DFT results

- bare Cu(110), gain peak (mostly the antisymmetric C-H stretch of CH3 bonded to N) in the infrared difference spectrum (after less before, reacting groups only, field normal to the surface, 20 cm-1 line width) of the step SiMe3(NMe2) → SiMe3* + NMe2*, 1.1 nm² cell: r²SCAN+rVV10 (remark: not checked against measurements; the product may have lower forms) infrared intensity gained (per cell, as that of one line of the same height) 35 km/mol
- H abstraction from CH3CH2I* to give CH2CH2I* and H* on Ru(0001) bearing 1.3 PhEt per nm², 1.59 nm² cell, PhEt: ethylbenzene: r²SCAN+rVV10//rev-vdW-DF2 (remark: the same calculation in rev-vdW-DF2 missed its lab check on clean surfaces' barriers; a reactant or product has no intact minimum; the clean surface's cell may differ in width; the clean surface's value is doubtful; further bonds break past the saddle) energy of the transition state less that on the clean surface, both relative to the gas 0.26 eV
- α-Al2O3(0001) hydroxylated to 15.3 bridging OH/nm², reaction O-AlMeCl* + O → O-AlCl(CH2)* + OH (hydrogen abstraction by a radical; following O-H* + AlMe2Cl → O-AlMeCl* + CH4; the grafted Al is bonded to one O and two OH of the surface), 1.37 nm² cell: r²SCAN+rVV10 highest occupied level of the slab (after the step, with any gaseous product gone, relative to vacuum) -5.72 eV, lowest unoccupied level of the slab (after the step, with any gaseous product gone, relative to vacuum) -2.81 eV, change in the cell's outward dipole (after the step, with any gaseous product gone, from the surface before the step) 0.03 e Å
- homogeneous gas-phase protolytic reaction between InF3 and PH3 producing In(PH2)F2 and HF: transition-state theory with Eckart tunneling on r²SCAN-D4//ωB97X-D3(BJ) (remark: the same calculation in ωB97M-V missed its lab check on rates) log10 of the rate constant in cm³ molecule⁻¹ s⁻¹ (100 °C, high-pressure limit) -12.4, log10 of the rate constant in cm³ molecule⁻¹ s⁻¹ (200 °C, high-pressure limit) -12.6, log10 of the rate constant in cm³ molecule⁻¹ s⁻¹ (300 °C, high-pressure limit) -12.6, log10 of the rate constant in cm³ molecule⁻¹ s⁻¹ (400 °C, high-pressure limit) -12.6
- amorphous In-Ga oxide (In:Ga = 1:5), O atom (bonded to 1 In and 2 Ga; 2.54 Å from the defect) at an O vacancy (charge 0; the missing O was bonded to 3 Ga; nearest metals Ga at 1.9 Å, Ga at 2.2 Å, Ga at 2.4 Å, Ga at 2.6 Å and Ga at 3.9 Å): r2SCAN (remark: such values missed their lab check; a learned potential made the glass) quadrupole coupling C_Q of ¹⁷O 5.90 MHz, field-gradient asymmetry η 0.27
- amorphous In-Ga mixed oxide with a molar In-to-Ga ratio of 2:1, O atom (bonded to 2 In and 1 Ga; 3.61 Å from the defect) at an O vacancy (charge 0; the missing O was bonded to 2 In and 2 Ga; nearest metals In at 1.8 Å, Ga at 1.8 Å, In at 2.1 Å, Ga at 2.3 Å and Ga at 3.7 Å): r2SCAN (remark: not checked against measurements; a learned potential made the glass; with the core hole its sign may differ) initial-state O 1s binding-energy shift (relative to its element's mean in the defect-free film) -0.57 eV, initial-state O 1s binding-energy shift (relative to the same atom without the defect) -0.32 eV
- hydroxylated α-cristobalite SiO2(101) (single silanols, 4.9 OH/nm²), band of the O-C stretch of CH2 bonded to C and O (mixed with the C-C stretch of CH3 bonded to C; one mode per cell) at the reacting site after the step O-H* + SiMe3(OEt) → O-SiMe2(OEt)* + CH4, 1.6 nm² cell: rev-vdW-DF2 (remark: such values missed their lab check in r2SCAN+rVV10; the product may have lower forms) harmonic wavenumber 1023 cm-1
- clean hexagonal La2O3(0001), ordered monolayer of the carboxylic acid C13H26O2 (R-COOH → RCOO* + H*, R = dodecyl, H* on a surface anion), 4.99 molecules per nm², 2 per cell: r²SCAN+rVV10 on rev-vdW-DF2 geometries (remark: this kind of calculation missed its lab check; such changes were mostly too negative; includes a rearrangement of the surface) change in work function on coating (the step in the vacuum level, with no band bending) -0.35 eV
- a-As2Se3, one NH3 molecule, at one cell's lowest site, centred 2.76 Å from the nearest atom of the undisturbed glass, closest contact N to As 2.42 Å: rev-vdW-DF2 on r²SCAN+rVV10 geometries (remark: not checked against measurements; a learned potential made the glass) solution energy (from the free gas, negative if bound) -0.76 eV
- AlH(CH3) adsorbed on Al-terminated RuAl(100) with 14.9 × 10¹⁴ atoms/cm² of predeposited Al, 1.07 nm² cell: rev-vdW-DF2 (remark: the layer is metastable) work function change on adsorption -0.20 eV, highest harmonic wavenumber of the adsorbate 3017 cm-1
- oxidative attack by H2SO5 on the Ge–H bond of GeH3-H in water, 3 further explicit waters, etchant at 1 mol/L, its parts already together, one-step oxidation: PBE0-D3(BJ)/SMD//B3LYP-D4 (remark: this method missed its lab check) Gibbs energy of the reactant complex relative to the separated reactants (25 °C) 26.6 kJ/mol, Gibbs energy of the transition state relative to the separated reactants (Ge-O forms, H-O forms, Ge-H breaks, O-O breaks and H transfer, 25 °C) 96.9 kJ/mol, Gibbs energy of the product complex relative to the separated reactants (25 °C) -368.2 kJ/mol
- amorphous Ga-Zn mixed oxide with a molar Ga-to-Zn ratio of 1:5, Zn atom (bonded to 5 O; 3.64 Å from the defect) at interstitial H (charge -1; as a hydroxyl; nearest metals Zn at 2.5 Å, Zn at 2.5 Å, Zn at 3.3 Å, Zn at 3.4 Å and Zn at 3.6 Å): r2SCAN (remark: not checked against measurements; a learned potential made the glass; it may ionize in a larger cell; metals trap two of the electrons, and in HSE06 such forms are almost never as stable as charge +1; without the cell's charged background, about 0.2 eV higher per unit of positive charge; with the core hole its sign may differ) initial-state Zn 1s binding-energy shift (relative to its element's mean in the defect-free film) 0.29 eV, initial-state Zn 1s binding-energy shift (relative to the same atom without the defect) 0.01 eV
- amorphous La2Si2O7, reaction Si-O + NH3 → Si-NH2 + H-O of one molecule with one Si-O bond, at one 1.64 Å bond picked for a low product, with the attacked Si bonded to 4 O, and the leaving O to 1 Si and 2 La at angles of 86° and 165° to the bond: transition-state theory on r²SCAN+rVV10 (remark: not checked against measurements; a learned potential made the glass; other bonds change too; the search is unsure in glasses with a metal; includes the molecule's move from another atom, where it may react more easily; rough, as the saddle's unstable mode wasn't resolved; no tunnelling or back reaction) log10 of the rate constant in s⁻¹ (once the molecule is beside the bond, 400 °C) -9.0, log10 of the rate constant in s⁻¹ (once the molecule is beside the bond, 900 °C) -0.1
- clean bixbyite Sc2O3(111), reaction Sc(CF3COO)* + CF3COOH(g) → Sc(CF3COO)2* + H* (on O) at a top Sc atom (originally bonded to 5 O), 1.67 nm² cell: ωB97M-V//r²SCAN+rVV10 (remark: not checked against measurements; a state may be metastable) reaction energy of the ligand's uptake -1.55 eV
- cluster of 5 Re atoms on the bare TaC(100) surface, unreacted with the surface: RPBE (remark: the same calculation in r2SCAN+rVV10 missed its lab check) energy of the heaped or upright form less the flat-lying form -0.81 eV
- amorphous In-Zn mixed oxide with a molar In-to-Zn ratio of 2:1, O atom (bonded to 2 In and 1 Zn; 3.74 Å from the defect) at interstitial H (charge -1; as H on metal; nearest metals Zn at 1.7 Å, In at 2.1 Å, In at 2.2 Å, In at 3.0 Å and In at 3.0 Å): LAK on r²SCAN geometries (remark: such values missed their lab check; a learned potential made the glass; usually not the lowest form at this charge) quadrupole coupling C_Q of ¹⁷O 2.85 MHz
- amorphous InGaZnO_x (In/Ga/Zn molar ratio 2/1/2), O atom (bonded to 2 In and 2 Ga at 1.98 to 2.33 Å), defect-free, quenched sample 6: HSE06 on r²SCAN geometries (remark: such values missed their lab check; a learned potential made the glass) quadrupole coupling C_Q of ¹⁷O 1.89 MHz
- reaction Rh(CH2CHCH2)(CO)2* → Rh(CH2CCH2)(CO)2* + H* on Si-terminated MnP-type RhSi(011) (axes b < a < c) precovered with 3.8 CH2CHCH2 per nm², 1.58 nm² cell: harmonic transition-state theory on r²SCAN+rVV10//rev-vdW-DF2 (remark: the same calculation in rev-vdW-DF2 missed its lab check on clean surfaces' barriers; the layer has a lower arrangement that the search missed; the surface itself rearranges; the barrier may be too low, as DFT didn't follow the whole path; may be too fast, as any rise to the separated fragments isn't counted) log10 of the forward rate constant in s⁻¹ (200 °C) -2.0, log10 of the forward rate constant in s⁻¹ (300 °C) 0.8, log10 of the forward rate constant in s⁻¹ (400 °C) 2.8
- non-bridging O bonded to one Hf near the a-HfO2/1L WSe2 interface, 1.2 Å into the amorphous HfO2 from interface 1, total charge 0, reaction: O-H → bare O + H on a nearby anion: HISS + transition-state theory with a kT/h prefactor (remark: one path at one site in one model; not checked against measurements) log10 of the zero-point-corrected forward rate per second (at 125 °C) -10.0, log10 of the zero-point-corrected forward rate per second (at 400 °C) -0.4
- wurtzite AlN (P63mc), interstitial As, neutral, 1 unpaired electron, 1e20 defects/cm³, averaged over directions: PBEsol (partly with r²SCAN force constants) + T-matrix and Boltzmann transport (remark: the same calculation in r2SCAN missed its lab check; leaves out scattering by the defect's spin or reorientation) lattice thermal conductivity at 200 K 116 W/(m K), lattice thermal conductivity at 400 K 73.8 W/(m K), lattice thermal conductivity at 600 K 56.5 W/(m K)
- Zn-on-Al substitutional defect near the amorphous Al2O3/amorphous InGaZnO4 heterointerface, 4.9 Å into the amorphous Al2O3 from interface 2, at a site bonded to 5 O: r2SCAN (remark: one site in one model; the glass itself may hold the carrier; the same calculation in HSE06 missed its lab check) transition level above valence band of amorphous InGaZnO4 (0/-1) 0.45 eV
- amorphous InGaZnO_x (In/Ga/Zn molar ratio 5/1/6), O atom (bonded to 1 In, 1 Ga and 2 Zn; 2.92 Å from the defect) at an O vacancy (charge 0; the missing O was bonded to 2 In and 2 Zn; nearest metals In at 1.8 Å, In at 1.9 Å, Zn at 2.0 Å, Zn at 2.6 Å and Ga at 3.7 Å): LAK on r²SCAN geometries (remark: such values missed their lab check; a learned potential made the glass) quadrupole coupling C_Q of ¹⁷O -3.32 MHz
- interstitial V in amorphous Ni50Ta50, relaxed from the largest voids, mean over sites: RPBE on r²SCAN geometries (remark: the same calculation in r2SCAN missed its lab check; a learned potential made the glass; single hops understate the barrier to diffusion) barrier of the easiest single hop 1.13 eV
- amorphous In-Ga-Zn oxide (In:Ga:Zn = 4:1:1), O atom (of a hydroxyl; neighbours In at 2.20 Å (which has 6 O), In at 2.21 Å (6 O), In at 2.38 Å (5 O); H at 0.967 Å; 0.97 Å from the defect) at interstitial H (charge +1; as a hydroxyl; nearest metals In at 2.6 Å, In at 2.7 Å, In at 2.7 Å, In at 3.0 Å and In at 3.1 Å): r²SCAN ΔSCF (remark: a learned potential made the glass; without the cell's charged background, about 0.2 eV higher per unit of positive charge) core-level O 1s binding-energy shift (relative to its element's mean in the defect-free film) 2.33 eV
- second transition state (TS2) on the pathway in which HF2⁻ attacks Sn(OH)-OSnOH (a cluster representing SnO) in water and breaks its Sn–O bond, 3 further explicit waters, etchant at 1 mol/L, a path on which the metal first binds the new group; at this point: Sn-F forms and Sn-O breaks: ωB97M-V/SMD//B3LYP-D4 Sn-O Wiberg bond order (bond to the leaving group) 0.49, intrinsic atomic orbital charge on the central Sn 1.15 e, intrinsic atomic orbital charge on the leaving O -0.89 e, Sn-F Wiberg bond order (forming bond) 0.08
- amorphous InGaZnO_x (In/Ga/Zn molar ratio 1/3/6), O atom (of a hydroxyl; neighbours Zn at 2.01 Å (which has 5 O), Ga at 2.06 Å (6 O); H at 0.967 Å; 0.97 Å from the defect) at interstitial H (charge -1; as a hydroxyl; nearest metals Zn at 2.5 Å, Ga at 2.5 Å, Zn at 2.5 Å, Ga at 2.7 Å and Zn at 3.0 Å): r2SCAN (remark: not checked against measurements; a learned potential made the glass; metals trap two of the electrons, and in HSE06 such forms are almost never as stable as charge +1; includes a lasting rearrangement of the glass; without the cell's charged background, about 0.2 eV higher per unit of positive charge; with the core hole its sign may differ) initial-state O 1s binding-energy shift (relative to its element's mean in the defect-free film) -0.05 eV, initial-state O 1s binding-energy shift (relative to the same atom without the defect) 0.29 eV
- threefold-coordinated Ge with two Si and one Ge neighbours and an unpaired dangling bond, near SiO2 on relaxed Si0.25Ge0.75(001), 0.9 Å into the Si0.25Ge0.75 from interface 1, total charge 0, reaction: Ge-H → H in one of that atom's back bonds: r²SCAN + harmonic transition-state theory (remark: one path at one site in one model; only H's modes are counted, with one too many at the saddle; no tunnelling; the same calculation in HSE06 missed its lab check) kinetic isotope effect on the forward rate, hydrogen over deuterium (at 125 °C) 1.3, kinetic isotope effect on the forward rate, hydrogen over deuterium (at 400 °C) 1.1
- a-Y2O3, one He atom, at one cell's bottleneck, in a ring of 3 Y and 3 O atoms, centred 1.92 Å from the nearest atom of the undisturbed glass, closest contact He to O 2.08 Å: r²SCAN on r²SCAN+rVV10 geometries (remark: not checked against measurements; a learned potential made the glass; bonds of the glass change) barrier to permeation (highest point of the easiest path through the glass, relative to the free gas) 1.43 eV, barrier to diffusion (highest point of the easiest path through the glass, relative to the lowest site) 0.98 eV
- Ru-for-Si substitution at the Σ9 (221)[1-10] STGB of fluorite-structured CoSi2, 0.79 solute atoms per nm²: r²SCAN + Landauer transport (remark: this method missed its lab check on pure metals' clean boundaries; may not be converged) specific resistance added to the clean boundary's 1.06 fΩ m², specific resistance 3.04 fΩ m², mean electron reflection probability 71.2 %, Landauer conductance per area 0.2343 ×10¹⁵ S/m²
- zinc-blende GaP (F-43m), Si on Ga's site next to a vacancy of Ga, in its lowest form at each charge: r2SCAN (remark: the spin is unsure; not checked against measurements) lowest principal value of the elastic dipole (positive if it expands the crystal) (charge 0) -9.9 eV, middle principal value of the elastic dipole (positive if it expands the crystal) (charge 0) -9.6 eV, highest principal value of the elastic dipole (positive if it expands the crystal) (charge 0) -2.4 eV
- zircon (ZrSiO4), vacancy–yttrium defect pair (V_O–Y_Zr), charge -1, atom: Si with 3 O at 1.67 to 1.69 Å, 1.4 Å from the defect: r²SCAN ΔSCF (remark: such values missed their lab check; the frozen core may make Si's shifts 10 to 20% too large) core-level Si 2p binding-energy shift (relative to the perfect crystal) -1.51 eV, initial-state part of the Si 2p shift (relative to the perfect crystal) -0.89 eV, final-state (screening) part of the Si 2p shift (relative to the perfect crystal) -0.62 eV
- a-GeS2, reaction Ge-S + NH3 → Ge-NH2 + H-S of one molecule with one Ge-S bond, at one 2.14 Å bond picked for a low transition state, with the attacked Ge bonded to 3 S, and the leaving S to 2 Ge at an angle of 100° to the bond: r²SCAN+rVV10 (remark: barely checked against measurements; a learned potential made the glass; probably about 0.2 eV too low, to judge by coupled cluster on molecules; the attacked bond doesn't fully break) transition-state energy (relative to the free gas and the empty glass) -0.29 eV, activation barrier (from the molecule's lowest state beside the bond) 1.67 eV